[r2SCAN meta-GGA] GaZn3Hf2 (space group Fmmm): DOS at the Fermi level (SOC included) = 0.38 per eV per atom
[r2SCAN meta-GGA] InPd3Hf8 (space group P4/mmm): DOS at the Fermi level (SOC included) = 0.62 per eV per atom
[r2SCAN meta-GGA] Cr5Te2Se6 (space group C2/m): DOS at the Fermi level (SOC included) = 0.31 per eV per atom
[r2SCAN meta-GGA] Ga6AuLa (space group P4/mmm): DOS at the Fermi level (SOC included) = 0.22 per eV per atom
[r2SCAN meta-GGA] La2NiHfS5 (space group Cmc21): DOS at the Fermi level (SOC included) = 0.06 per eV per atom, cohesive energy E_c including the spin-orbit interaction = 5.64 eV/atom
[r2SCAN meta-GGA] Ba4Au3 (space group C2/m): DOS at the Fermi level (SOC included) = 0.75 per eV per atom
[r2SCAN meta-GGA] Co9FeTa2 (space group P4/mmm): DOS at the Fermi level (SOC included) = 0.46 per eV per atom, cohesive energy E_c including the spin-orbit interaction = 5.15 eV/atom
[r2SCAN meta-GGA] Pd6Mn5Sb (space group P2/m): DOS at the Fermi level (SOC included) = 0.36 per eV per atom
[r2SCAN+U] SnCrO4 (space group I-4m2): DOS at the Fermi level (SOC included) = 0.05 per eV per atom
[r2SCAN meta-GGA] IrRhRuW (space group Pmmm): DOS at the Fermi level (SOC included) = 0.41 per eV per atom, cohesive energy E_c including the spin-orbit interaction = 6.58 eV/atom
[r2SCAN meta-GGA] Eu3ReO6 (space group P21/c): DOS at the Fermi level (SOC included) = 0.95 per eV per atom
[r2SCAN+rVV10] telluronevskite (Bi3TeSe2) (space group P-3m1): DOS at the Fermi level (SOC included) = 0.04 per eV per atom
[r2SCAN meta-GGA] PtRh6Cr2 (space group C2/m): DOS at the Fermi level (SOC included) = 1.04 per eV per atom, cohesive energy E_c including the spin-orbit interaction = 4.98 eV/atom
[r2SCAN+rVV10] BiPb2Tl3Se6 (space group C2/m): DOS at the Fermi level (SOC included) = 0.47 per eV per atom
[r2SCAN+rVV10] InAcPb2Te4 (space group I-4m2): DOS at the Fermi level (SOC included) = 0.05 per eV per atom
[r2SCAN meta-GGA] TlAgGd (space group P-6m2): DOS at the Fermi level (SOC included) = 0.57 per eV per atom
[r2SCAN meta-GGA] PdPtCu2 (space group Cmmm): DOS at the Fermi level (SOC included) = 0.66 per eV per atom
[r2SCAN meta-GGA] W2Sc5C7 (space group Cmmm): DOS at the Fermi level (SOC included) = 0.20 per eV per atom, cohesive energy E_c including the spin-orbit interaction = 6.90 eV/atom
[r2SCAN meta-GGA] Cr5Sb4 (space group I4/m): DOS at the Fermi level (SOC included) = 0.49 per eV per atom
[r2SCAN meta-GGA] YPd4Au5 (space group C2/m): DOS at the Fermi level (SOC included) = 0.32 per eV per atom
[r2SCAN meta-GGA] AlW2V5 (space group I4/mmm): DOS at the Fermi level (SOC included) = 0.66 per eV per atom, cohesive energy E_c including the spin-orbit interaction = 5.38 eV/atom
[r2SCAN meta-GGA] Pt2Ni6W (space group P-1): DOS at the Fermi level (SOC included) = 1.04 per eV per atom, cohesive energy E_c including the spin-orbit interaction = 5.10 eV/atom
[r2SCAN meta-GGA] Rh3HfSi2 (space group C2/m): DOS at the Fermi level (SOC included) = 0.48 per eV per atom, cohesive energy E_c including the spin-orbit interaction = 6.10 eV/atom
[r2SCAN meta-GGA] Co2SrSbN (space group Cmcm): DOS at the Fermi level (SOC included) = 0.27 per eV per atom
[r2SCAN meta-GGA] MgHfZr2 (space group P4/mmm): DOS at the Fermi level (SOC included) = 0.94 per eV per atom, cohesive energy E_c including the spin-orbit interaction = 4.73 eV/atom
[r2SCAN meta-GGA] Pd2AcBaP2 (space group P-3m1): DOS at the Fermi level (SOC included) = 0.24 per eV per atom
[r2SCAN meta-GGA] Heusler LiAg2Sn (space group Fm-3m): DOS at the Fermi level (SOC included) = 0.23 per eV per atom
[r2SCAN meta-GGA] In5IrCa (space group P4/mmm): DOS at the Fermi level (SOC included) = 0.34 per eV per atom
[r2SCAN meta-GGA] ZrSb2 (space group Pnnm): DOS at the Fermi level (SOC included) = 0.17 per eV per atom
[r2SCAN+U] HfFeSr2O6 (space group C2/m): DOS at the Fermi level (SOC included) = 0.03 per eV per atom
[r2SCAN meta-GGA] SnGaMg14 (space group P4/mmm): DOS at the Fermi level (SOC included) = 0.34 per eV per atom
[r2SCAN meta-GGA] Ga2In3Co2Hf4 (space group P2/m): DOS at the Fermi level (SOC included) = 0.32 per eV per atom